DFT results

When PtSnO$_4$ (space group C2/m) is calculated with r²SCAN, the volume is 14.1 Å³ per atom.

When CuBO$_2$ (space group I$\bar{4}$m2) (temperature: 300, grain: 20) is calculated with Boltzmann equation in r2SCAN+U, the mean lattice thermal conductivity at 300 K by the Boltzmann equation in r2SCAN+U is 93.32 W/(m K), the lattice thermal conductivity in its worst direction at 300 K by the Boltzmann equation in r2SCAN+U is 53.76 W/(m K), the ratio of the best direction's lattice thermal conductivity to the worst's at 300 K by the Boltzmann equation in r2SCAN+U is 2.10, the mean width of the phonons, as a share of their frequency, at 300 K by the Boltzmann equation in r2SCAN+U is 0.66 %, the share of the lattice thermal conductivity that is tunnelling between modes at 300 K by the Boltzmann equation in r2SCAN+U is 0.27 % and the mean lattice thermal conductivity in r2SCAN+U at 300 K in grains of 20 nm is 27.4 W/(m K).

When TiV$_6$O$_8$ (space group I$\bar{4}$2m) is calculated with r2SCAN+U, the shear modulus is 86 GPa and the Young's modulus is 217 GPa.

We ran Boltzmann equation in PET-OMat, on a structure that the potential relaxed and DFT didn't on Ni$_2$(AsO$_4$)F (space group Cc) (temperature: 300) (remark: without scattering by spins) and found that its mean lattice thermal conductivity at 300 K by the Boltzmann equation in a learned potential is 3.72 W/(m K), its lattice thermal conductivity in its best direction at 300 K by the Boltzmann equation in a learned potential is 3.91 W/(m K), its lattice thermal conductivity in its worst direction at 300 K by the Boltzmann equation in a learned potential is 3.45 W/(m K), its ratio of the best direction's lattice thermal conductivity to the worst's at 300 K by the Boltzmann equation in a learned potential is 1.13, its mean lattice thermal conductivity with one isotope of each element at 300 K by the Boltzmann equation in a learned potential is 3.73 W/(m K) and its lattice thermal conductivity along a at 300 K by the Boltzmann equation in a learned potential is 3.50 W/(m K).